Computed values

ScAlO3 (space group R3c) by PBE → density 3.969 g/cc, nearest-neighbor distance averaged over all atoms 1.927 angstrom, a-axis lattice constant 5.106 angstrom, lattice parameter c 13.34 angstrom, avg. NN distance at the Sc site (6 neighbors) 2.137 angstrom [measured: ScAlO3 (perovskite, Pnma): density = 4.28 g/cm³]
KLiMnS₂ (space group I4̄m2) by PBEsol (remark: not the ground state) → density 2.638 g/cc, nearest-neighbor distance averaged over all atoms 2.605 angstrom, a-axis lattice constant 3.998 angstrom, lattice parameter c 13.00 angstrom, avg. NN distance at the Li site (4 neighbors) 2.402 angstrom
Mo (space group P63/mmc) by PBE → density 9.917 g/cc, nearest-neighbor distance averaged over all atoms 2.757 angstrom, a-axis lattice constant 2.757 angstrom, lattice parameter c 4.880 angstrom, closest interatomic contact involving molybdenum 2.757 angstrom [measured: Mo (bcc, Im-3m): density = 10.2 g/cm³ (298 K)]
Ta2MoCN2 (space group Amm2) by LDA → density 12.55 g/cc, nearest-neighbor distance averaged over all atoms 2.040 angstrom, a-axis lattice constant 2.857 angstrom, b lattice parameter 9.036 angstrom, lattice parameter c 5.102 angstrom, avg. NN distance at the Mo site (3 neighbors) 1.990 angstrom
CaSrO₄ (space group C2/m) by PBEsol → density 3.953 g/cc, nearest-neighbor distance averaged over all atoms 1.793 angstrom, a-axis lattice constant 5.539 angstrom, b lattice parameter 4.758 angstrom, lattice parameter c 6.112 angstrom, conventional-cell β 90.11 deg
Ga₄C (space group P4̄3m) by rev-vdW-DF2 → density 5.904 g/cc, nearest-neighbor distance averaged over all atoms 2.055 angstrom, a-axis lattice constant 4.341 angstrom, avg. NN distance at the C site (4 neighbors) 2.055 angstrom
ice VIII (H2O) (space group I41/amd) by PBE+D3(BJ) → density 1.577 g/cc, nearest-neighbor distance averaged over all atoms 0.998 angstrom, a-axis lattice constant 4.723 angstrom, closest interatomic contact involving hydrogen 0.998 angstrom [measured: density = 1.5 g/cm³ (ice VIII, 98 K, high-pressure phase held at 1 atm, cell described as cubic), a = 4.8, c = 6.99 Å (ice VIII, 110 K, metastable at atmospheric pressure)]
ideal β-cristobalite GeO₂ by PBEsol → density 2.699 g/cc [measured: GeO2 (phase not stated): density = 4.228 g/cm³ (298 K)]
C15 LaAl₂ by PBE → density 4.742 g/cc, nearest-neighbor distance averaged over all atoms 3.045 angstrom, a-axis lattice constant 8.145 angstrom, avg. NN distance at the La site (16 neighbors) 3.414 angstrom [measured: density = 4.74 g/cm³ (X-ray density), a = 8.14 Å (C15)]
W3PtS2Se6 (space group P3m1) by PBE+D3(BJ) → density 9.186 g/cc, nearest-neighbor distance averaged over all atoms 2.502 angstrom, a-axis lattice constant 3.263 angstrom, lattice parameter c 25.19 angstrom, avg. NN distance at the Pt site (6 neighbors) 2.554 angstrom
GaI (space group C2/m) by rev-vdW-DF2 → density 4.795 g/cc, nearest-neighbor distance averaged over all atoms 2.900 angstrom, a-axis lattice constant 15.73 angstrom, b lattice parameter 4.320 angstrom, lattice parameter c 16.17 angstrom, conventional-cell β 97.56 deg
In₅SbAs₄ (space group R3m) by r²SCAN → density 5.547 g/cc, nearest-neighbor distance averaged over all atoms 2.660 angstrom, a-axis lattice constant 4.383 angstrom, lattice parameter c 53.75 angstrom, avg. NN distance at the Sb site (4 neighbors) 2.777 angstrom